Computed values

1. substrate-free HfO2 film 8 cation layers thick, cut parallel to the (110) plane of the tetragonal P42/nmc crystal, indexed on a 3.6 × 3.6 × 5.2 Å cell, with 2 × (O replaced by 2 F) on each face per 26 Å² cell: r²SCAN+rVV10 (remark: the same calculation in HSE06 missed its lab check; it may have no barrier to the lower form; only metastable; the k-mesh can miss a band edge) ionisation energy I from bulk E_v at the face with higher E_vac 8.19 eV, ionisation energy from the bulk band edge (face with the lower vacuum level) 8.16 eV
2. slab model of the monoclinic ZrO2 (001) surface (P21/c, free-standing, 4 cation layers), bare: HSE06 on r²SCAN+rVV10 geometries (remark: this method missed its lab check; the k-mesh can miss a band edge) IE from the bulk valence band edge (two-face mean) 8.36 eV
3. unsupported 6-cation-layer (010) slab cleaved from ferroelectric o-Hf0.5Zr0.5O2 (Pca21), polar axis c, Hf and Zr in alternate planes, with 4 H2O taken up on each face per 27 Å² cell: r²SCAN+rVV10 (remark: not checked against measurements; some molecules are loosely bound and turn easily; sensitive to the arrangement of H; the k-mesh can miss a band edge) ionization energy averaged over both surfaces 7.74 eV, E_vac − E_CBM averaged over both faces 3.20 eV, computed bandgap (counting any surface states) 4.54 eV